First-principles data

| Formula | Space group | Case | Theory | Remark | Computed bandgap energy [eV] |
|---|---|---|---|---|---|
| Ba<sub>3</sub>Au<sub>4</sub>Cu<sub>2</sub> | C2/m, monoclinic | (010) surface plane, 9.2 Å thick film | r²SCAN | - | 0.00 |
| Ni3W | Pm-3m | - | HSE | - | 0.00 |
| Au<sub>4</sub>ZnGe | Fddd, orthorhombic | (010) surface plane, 4.5 Å thick film | HSEsol | - | 0.00 |
| GaAl<sub>4</sub>P<sub>4</sub>As | Imm2, orthorhombic | - | PBEsol+D3(BJ) | - | 1.23 |
| Nb<sub>5</sub>Mo<sub>4</sub>Al | P4/mmm, tetragonal | (101) surface plane, 9.5 Å thick film | r2SCAN+SOC | - | 0.00 |
| Ga<sub>2</sub>BN<sub>2</sub>P | Imm2, orthorhombic | (100) surface plane, 4.8 Å thick film | HISS | - | 2.01 |
| BaBi<sub>2</sub>S<sub>6</sub> | C2/m, monoclinic | - | HSE12 | - | 1.18 |
| CaIrGaSn | Cmc2<sub>1</sub>, orthorhombic | (010) surface plane, 10.5 Å thick film | HSEsol+SOC | - | 0.00 |
| IrCo<sub>3</sub>Te<sub>8</sub> | C2/m, monoclinic | two-dimensional crystal, 1L nanosheet | r²SCAN | - | 0.00 |
| MoTlOI<sub>4</sub> | C2, monoclinic | two-dimensional crystal, 3 ML | HISS | not the ground state | 1.41 |
| Y<sub>3</sub>C | R-3m, rhombohedral | (11-20) surface plane, 5.3 Å thick film | HSE | - | 0.00 |
| YURh<sub>4</sub>B<sub>4</sub>C<sub>2</sub> | Cmmm, orthorhombic | - | HSE | - | 0.00 |
| TiSnPtS<sub>6</sub> | Cm, monoclinic | two-dimensional crystal, 2 ML | HSE | - | 1.75 |
| MgCdO2 | Pmmn | - | HISS | - | 3.50 |
| Rb4IrO4 | I4/m | (100) surface, 12.2 Å film | HSE | not the ground state | 1.10 |
| Ag<sub>2</sub>HgGeSe<sub>4</sub> | I-42m, tetragonal | - | HISS+SOC | - | 0.74 |
| Bi4Sb2Se4S2Te3 | P-1 | - | HSE06+D3 | - | 1.28 |
| Ba<sub>2</sub>Ca<sub>3</sub>Ag<sub>2</sub> | C2/m, monoclinic | (110) surface plane, 8.4 Å thick film | r2SCAN+SOC | - | 0.00 |
| PbTi<sub>2</sub>SnO<sub>6</sub> | Amm2, orthorhombic | - | GGA-PBEsol | - | 1.16 |
| Ba2La4As3N2 | I4/mmm | (101) surface, 9.5 Å film | HISS | - | 0.00 |
| YScCu | I4mm, tetragonal | - | r²SCAN | - | 0.00 |
| NbMoSi | P-62m, hexagonal | (10-10) surface plane, 6.0 Å thick film | HSE | - | 0.00 |
| WReS3Se | Cm | sheet, 1 layer | MS-PBEl | - | 0.00 |
| In<sub>2</sub>Al | C2/c, monoclinic | (001) surface plane, 11.1 Å thick film | PBEsol+D3(BJ) | - | 0.00 |
| K2PtSe2 | C2/m | - | MS2 | - | 1.21 |
| Co<sub>4</sub>NiAl<sub>3</sub> | R3m, rhombohedral | (11-20) surface plane, 6.5 Å thick film | r²SCAN | - | 0.00 |
| WSTe | R3m, rhombohedral | two-dimensional crystal, 4 ML | HISS | - | 1.00 |
| CaBi<sub>2</sub>O<sub>4</sub> | C2/m, monoclinic | (001) surface plane, 12.2 Å thick film | HSE | - | 3.24 |
| NbCo<sub>2</sub>Te<sub>3</sub> | P2<sub>1</sub>/m, monoclinic | two-dimensional crystal, 1L nanosheet | HSE | - | 0.00 |
| Ga3BN3P | P3m1 | - | HISS | - | 1.97 |
| Rb<sub>2</sub>AuCuTe<sub>2</sub> | C2/m, monoclinic | (100) surface plane, 8.0 Å thick film | HSE | - | 2.33 |
| NaBC | P-6m2, hexagonal | - | evGW@r2SCAN | - | 1.15 |